Simulation summary

1. InGa$_4$As$_4$Sb (Cm, monoclinic): SevenNet-l3i5 (machine-learned potential) mean atomic volume 26 Å³ per atom
2. MgZnS2 (P3m1): r²SCAN mean atomic volume 21 Å³ per atom